When the (110) surface of GaAs (F-43m) is measured, the surface energy is 0.87 J/m² ((110) face, fracture energy, fracture experiments). At the DFT (r2SCAN) level, the (110) surface of ZB gallium monoarsenide (8.1 Å slab) (remark: doubtful: it includes the strain energy of another functional's geometry) shows a surface energy of 0.71 J/m2.